| crystal | symmetry | system | method | remark | result |
|---|---|---|---|---|---|
| Zn2SSe | Pmn21 | - | PET-MAD-S 1.6 (machine-learned potential) | without LO-TO splitting | top zone-centre optical mode 312 cm⁻¹ |
| orthorhombic ordered In₀.₇₅Al₀.₁₂₅Ga₀.₁₂₅S | Amm2, orthorhombic | -2.4% isotropic strain within the (010) plane | MACE-MPA-0 (machine-learned potential) | - | energy relative to the unstrained structure 5.104 meV/atom; average in-plane normal stress (+ tensile, − compressive) -1.263 GPa |
| cubic MgNiSc₄O₈ | F-43m, cubic | - | PET-OMat-S (machine-learned potential) | - | aggregate compressional wave velocity VP 7.773 km s⁻¹; shear sound speed (polycrystalline) 4.118 km s⁻¹; Debye temperature from elastic constants 594.5 K |
| triclinic In₆P₃As₂Sb | P1, triclinic | - | r2SCAN | - | lattice parameter a 4.299 Å; b 7.449 Å; lattice constant c 11.37 Å; ρ 5.190 g/cm³; average nearest-neighbor distance 2.595 Å |